## amorphous mixed oxide of indium, gallium and zinc in the atomic proportions 1:4:1, O atom (bonded to 3 Ga at 1.84 to 1.90 Å), defect-free, quenched sample 8
r2SCAN with semicore states results
remark: such values missed their lab check; a learned potential made the glass
¹⁷O quadrupole coupling constant (C_Q): 6.27 MHz

## amorphous In-Zn-O with In:Zn = 1:2, O atom (bonded to 1 In and 3 Zn; 2.41 Å from the defect) at an O vacancy holding two H (charge 0; as two H on metals; the missing O was bonded to 1 In and 3 Zn; nearest metals Zn at 1.8 Å, In at 1.8 Å, Zn at 2.2 Å, Zn at 2.7 Å and In at 3.2 Å)
DFT (r2SCAN) results
remark: such values missed their lab check; a learned potential made the glass
¹⁷O quadrupole coupling constant (C_Q): -2.01 MHz
quadrupole asymmetry parameter η: 0.86

## amorphous Ga-Zn-O with Ga:Zn = 2:1, O atom (of a hydroxyl; neighbours Ga at 1.93 Å (which has 4 O), Ga at 1.95 Å (4 O); H at 0.973 Å; 0.97 Å from the defect) at an O vacancy with two H 3.4 and 5.8 Å away (charge +2; as one H on metal and a hydroxyl; the missing O was bonded to 2 Ga and 1 Zn; the metals nearest to the vacant site are Ga at 1.7 Å, Ga at 2.0 Å, Zn at 2.2 Å, Ga at 3.3 Å and Zn at 3.4 Å)
LAK on r2SCAN geometries results
remark: such values missed their lab check; a learned potential made the glass; includes a lasting rearrangement of the glass
¹⁷O quadrupole coupling constant (C_Q): 6.97 MHz
quadrupole asymmetry parameter η: 0.88

## amorphous In-Zn-O with In:Zn = 2:1, O atom (bonded to 2 In and 2 Zn at 2.04 to 2.11 Å), defect-free, quenched sample 4
LAK on r2SCAN geometries results
remark: such values missed their lab check; a learned potential made the glass
¹⁷O quadrupole coupling constant (C_Q): 1.96 MHz

## amorphous Ga-Zn oxide (Ga:Zn = 1:1), O atom (bonded to 2 Ga and 2 Zn at 1.84 to 2.41 Å), defect-free, quenched sample 8
LAK on r2SCAN geometries results
remark: such values missed their lab check; a learned potential made the glass
¹⁷O quadrupole coupling constant (C_Q): 4.32 MHz

## low-density a-InGaZnO4 (ρ = 5.53 g/cm³), O atom (neighbours Ga at 1.93 Å (which has 4 O), Zn at 2.01 Å (4 O), Zn at 2.08 Å (4 O), In at 2.18 Å (5 O); 2.56 Å from the defect) at an O vacancy holding two H (charge 0; as two H on metals; the missing O was bonded to 3 In and 1 Ga; nearest metals Ga at 1.9 Å, In at 2.3 Å, In at 2.4 Å, In at 2.8 Å and Zn at 3.3 Å)
LAK on r2SCAN geometries results
remark: such values missed their lab check; a learned potential made the glass; includes a lasting rearrangement of the glass; the sign means little, as η is near 1
¹⁷O quadrupole coupling constant (C_Q): -2.30 MHz
quadrupole asymmetry parameter η: 0.91

## amorphous mixed oxide of indium, gallium and zinc in the atomic proportions 2:3:1, O atom (bonded to 1 In, 1 Ga and 2 Zn; 3.28 Å from the defect) at interstitial H (charge -1; as H on metal; nearest metals Zn at 1.6 Å, Zn at 1.8 Å, In at 2.6 Å, Ga at 3.1 Å and Ga at 3.4 Å)
LAK on r2SCAN geometries results
remark: such values missed their lab check; a learned potential made the glass; usually not the lowest form at this charge; includes a lasting rearrangement of the glass
¹⁷O quadrupole coupling constant (C_Q): 2.22 MHz

## amorphous Ga-Zn-O with Ga:Zn = 1:5, O atom (bonded to 1 Ga and 2 Zn; 3.36 Å from the defect) at an O vacancy with one H 2.4 Å away (charge -1; as H on metal; the missing O was bonded to 4 Zn; the metals nearest to the vacant site are Zn at 1.6 Å, Zn at 1.6 Å, Zn at 1.8 Å, Zn at 2.3 Å and Zn at 3.2 Å)
HSE06 on r2SCAN geometries results
remark: such values missed their lab check; a learned potential made the glass; the structure isn't a minimum in HSE06; it may ionize in a larger cell; metals trap two of the electrons, and in HSE06 such forms are almost never as stable as charge +1
¹⁷O quadrupole coupling constant (C_Q): -4.41 MHz

## amorphous In-Zn-O with In:Zn = 5:1, O atom (bonded to 4 In; 3.09 Å from the defect) at interstitial H (charge -1; as a hydroxyl; nearest metals In at 2.7 Å, In at 2.7 Å, In at 2.9 Å, In at 3.3 Å and In at 3.3 Å)
DFT (r2SCAN) results
remark: such values missed their lab check; a learned potential made the glass; metals trap two of the electrons, and in HSE06 such forms are almost never as stable as charge +1; includes a lasting rearrangement of the glass
¹⁷O quadrupole coupling constant (C_Q): 2.46 MHz
quadrupole asymmetry parameter η: 0.53

## amorphous In-Ga oxide (In:Ga = 3:1), O atom (bonded to 2 In and 1 Ga at 1.81 to 2.13 Å), defect-free, quenched sample 5
r2SCAN with semicore states results
remark: such values missed their lab check; a learned potential made the glass
¹⁷O quadrupole coupling constant (C_Q): 5.16 MHz

## amorphous mixed oxide of indium, gallium and zinc in the atomic proportions 3:2:1, O atom (bonded to 1 In and 2 Ga; 3.68 Å from the defect) at an O vacancy (charge 0; the missing O was bonded to 1 In and 2 Ga; nearest metals In at 1.7 Å, Ga at 1.8 Å, Ga at 2.6 Å, Ga at 3.1 Å and In at 3.8 Å)
HSE06 on r2SCAN geometries results
remark: such values missed their lab check; a learned potential made the glass
¹⁷O quadrupole coupling constant (C_Q): 5.40 MHz

## amorphous mixed oxide of indium, gallium and zinc in the atomic proportions 1:3:6, O atom (bonded to 1 In, 1 Ga and 1 Zn; 2.94 Å from the defect) at interstitial H (charge -1; as a hydroxyl; nearest metals Zn at 2.3 Å, Zn at 2.5 Å, Ga at 2.6 Å, Ga at 2.6 Å and Zn at 2.7 Å)
LAK on r2SCAN geometries results
remark: such values missed their lab check; a learned potential made the glass; it may ionize in a larger cell; metals trap two of the electrons, and in HSE06 such forms are almost never as stable as charge +1
¹⁷O quadrupole coupling constant (C_Q): 5.29 MHz

## amorphous mixed oxide of indium, gallium and zinc in the atomic proportions 3:1:1, O atom (bonded to 3 In; 3.71 Å from the defect) at interstitial H (charge -1; as a hydroxyl; nearest metals Zn at 2.4 Å, Zn at 2.7 Å, In at 2.7 Å, In at 2.9 Å and In at 2.9 Å)
LAK on r2SCAN geometries results
remark: such values missed their lab check; a learned potential made the glass; metals trap two of the electrons, and in HSE06 such forms are almost never as stable as charge +1; includes a lasting rearrangement of the glass
¹⁷O quadrupole coupling constant (C_Q): 5.72 MHz

## amorphous mixed oxide of indium, gallium and zinc in the atomic proportions 3:1:2, O atom (bonded to 3 In and 1 Zn; 2.59 Å from the defect) at an O vacancy holding two H (charge 0; as two H on metals; the missing O was bonded to 1 In and 2 Zn; nearest metals Zn at 2.0 Å, In at 2.0 Å, Zn at 2.3 Å, In at 3.2 Å and Ga at 3.5 Å)
DFT (r2SCAN) results
remark: such values missed their lab check; a learned potential made the glass
¹⁷O quadrupole coupling constant (C_Q): 2.01 MHz
quadrupole asymmetry parameter η: 0.89

## amorphous In-Zn-O with In:Zn = 1:5, O atom (bonded to 3 In and 1 Zn; 3.03 Å from the defect) at an O vacancy holding one H (charge +1; as H on metal; the missing O was bonded to 2 In and 2 Zn; nearest metals Zn at 1.9 Å, In at 2.2 Å, In at 2.4 Å, Zn at 2.7 Å and Zn at 3.6 Å)
HSE06 on r2SCAN geometries results
remark: such values missed their lab check; a learned potential made the glass
¹⁷O quadrupole coupling constant (C_Q): 2.54 MHz

## amorphous mixed oxide of indium, gallium and zinc in the atomic proportions 4:1:1, O atom (bonded to 4 In; 3.20 Å from the defect) at interstitial H (charge +1; as a hydroxyl; nearest metals In at 2.5 Å, In at 2.5 Å, In at 2.8 Å, In at 3.0 Å and In at 3.3 Å)
LAK on r2SCAN geometries results
remark: such values missed their lab check; a learned potential made the glass
¹⁷O quadrupole coupling constant (C_Q): -2.08 MHz

## amorphous mixed oxide of indium, gallium and zinc in the atomic proportions 4:2:3, O atom (bonded to 2 In and 1 Zn; 3.05 Å from the defect) at an O vacancy (charge +2; the missing O was bonded to 4 In; nearest metals In at 2.3 Å, In at 2.5 Å, In at 2.6 Å, Zn at 3.2 Å and In at 3.4 Å)
DFT (r2SCAN) results
remark: such values missed their lab check; a learned potential made the glass
¹⁷O quadrupole coupling constant (C_Q): -4.26 MHz
quadrupole asymmetry parameter η: 0.70

## amorphous mixed oxide of indium, gallium and zinc in the atomic proportions 1:3:2, O atom (bonded to 1 In and 2 Zn; 2.73 Å from the defect) at an O vacancy holding one H (charge -1; as H on metal; the missing O was bonded to 2 In, 1 Ga and 1 Zn; nearest metals Ga at 2.1 Å, In at 2.2 Å, Zn at 2.2 Å, In at 2.4 Å and Zn at 3.2 Å)
LAK on r2SCAN geometries results
remark: such values missed their lab check; a learned potential made the glass; it may ionize in a larger cell; metals trap two of the electrons, and in HSE06 such forms are almost never as stable as charge +1
¹⁷O quadrupole coupling constant (C_Q): 5.56 MHz

## amorphous Ga-Zn-O with Ga:Zn = 5:1, O atom (bonded to 1 Ga and 2 Zn at 1.86 to 1.93 Å), defect-free, quenched sample 4
r2SCAN with semicore states results
remark: such values missed their lab check; a learned potential made the glass
¹⁷O quadrupole coupling constant (C_Q): 5.34 MHz

## amorphous In-Zn-O with In:Zn = 1:3, O atom (bonded to 2 In and 2 Zn; 3.25 Å from the defect) at interstitial H (charge -1; as H on metal; nearest metals Zn at 1.6 Å, Zn at 1.7 Å, In at 3.0 Å, Zn at 3.0 Å and In at 3.1 Å)
HSE06 on r2SCAN geometries results
remark: such values missed their lab check; a learned potential made the glass; the structure isn't a minimum in HSE06; usually not the lowest form at this charge
¹⁷O quadrupole coupling constant (C_Q): 4.13 MHz

## amorphous In-Ga-O with In:Ga = 2:1, O atom (bonded to 2 In and 2 Ga at 1.88 to 2.21 Å), defect-free, quenched sample 3
r2SCAN with semicore states results
remark: such values missed their lab check; a learned potential made the glass
¹⁷O quadrupole coupling constant (C_Q): -2.44 MHz

## amorphous mixed oxide of indium, gallium and zinc in the atomic proportions 5:1:6, O atom (bonded to 2 In and 2 Zn; 3.66 Å from the defect) at an O vacancy holding two H (charge 0; as one H on metal and a hydroxyl; the missing O was bonded to 2 In and 1 Ga; nearest metals Ga at 1.9 Å, In at 2.3 Å, In at 2.5 Å, Zn at 3.2 Å and Zn at 3.8 Å)
LAK on r2SCAN geometries results
remark: such values missed their lab check; a learned potential made the glass; it may ionize in a larger cell
¹⁷O quadrupole coupling constant (C_Q): -2.27 MHz

## amorphous mixed oxide of indium, gallium and zinc in the atomic proportions 1:2:1, O atom (bonded to 2 Ga and 1 Zn at 1.83 to 1.99 Å), defect-free, quenched sample 6
LAK on r2SCAN geometries results
remark: such values missed their lab check; a learned potential made the glass
¹⁷O quadrupole coupling constant (C_Q): -4.65 MHz

## amorphous In-Ga-Zn oxide (In:Ga:Zn = 2:1:3), O atom (bonded to 2 In and 2 Zn; 2.78 Å from the defect) at an O vacancy holding two H (charge 0; as two H on metals; the missing O was bonded to 4 In; nearest metals In at 2.2 Å, In at 2.3 Å, In at 2.4 Å, In at 2.8 Å and Zn at 3.0 Å)
HSE06 on r2SCAN geometries results
remark: such values missed their lab check; a learned potential made the glass
¹⁷O quadrupole coupling constant (C_Q): -2.91 MHz

## amorphous mixed oxide of indium, gallium and zinc in the atomic proportions 1:1:2, O atom (bonded to 2 In and 2 Zn; 3.31 Å from the defect) at an O vacancy (charge +2; the missing O was bonded to 1 Ga and 3 Zn; nearest metals Zn at 1.7 Å, Zn at 2.4 Å, Ga at 2.4 Å, Zn at 3.0 Å and Ga at 3.3 Å)
LAK on r2SCAN geometries results
remark: such values missed their lab check; a learned potential made the glass; includes a lasting rearrangement of the glass; the sign means little, as η is near 1
¹⁷O quadrupole coupling constant (C_Q): -1.00 MHz

## amorphous In-Ga-O with In:Ga = 1:5, O atom (bonded to 3 Ga; 3.54 Å from the defect) at an O vacancy (charge +2; the missing O was bonded to 4 Ga; nearest metals Ga at 2.2 Å, Ga at 2.3 Å, Ga at 3.1 Å, Ga at 3.1 Å and Ga at 3.1 Å)
DFT (r2SCAN) results
remark: such values missed their lab check; a learned potential made the glass; includes a lasting rearrangement of the glass
¹⁷O quadrupole coupling constant (C_Q): 3.22 MHz
quadrupole asymmetry parameter η: 0.76

## amorphous In-Ga oxide (In:Ga = 1:2), O atom (bonded to 1 In and 2 Ga; 2.61 Å from the defect) at an O vacancy holding two H (charge 0; as two H on metals; the missing O was bonded to 3 Ga; nearest metals Ga at 1.9 Å, Ga at 2.3 Å, Ga at 2.7 Å, Ga at 3.0 Å and Ga at 3.3 Å)
DFT (r2SCAN) results
remark: such values missed their lab check; a learned potential made the glass; includes a lasting rearrangement of the glass
¹⁷O quadrupole coupling constant (C_Q): 5.15 MHz
quadrupole asymmetry parameter η: 0.71

## amorphous mixed oxide of indium, gallium and zinc in the atomic proportions 10:1:1, O atom (bonded to 2 In and 1 Ga at 1.82 to 2.14 Å), defect-free, quenched sample 5
LAK on r2SCAN geometries results
remark: such values missed their lab check; a learned potential made the glass
¹⁷O quadrupole coupling constant (C_Q): 3.16 MHz

## amorphous In-Ga-Zn oxide (In:Ga:Zn = 2:1:1), O atom (bonded to 1 In and 2 Ga; 3.51 Å from the defect) at an O vacancy with one H 2.3 Å away (charge -1; as H on metal; the missing O was bonded to 1 In and 2 Ga; the metals nearest to the vacant site are Ga at 1.7 Å, In at 1.7 Å, Ga at 2.2 Å, Zn at 3.2 Å and In at 3.2 Å)
DFT (r2SCAN) results
remark: such values missed their lab check; a learned potential made the glass; it may ionize in a larger cell; metals trap two of the electrons, and in HSE06 such forms are almost never as stable as charge +1
¹⁷O quadrupole coupling constant (C_Q): 4.78 MHz
quadrupole asymmetry parameter η: 0.25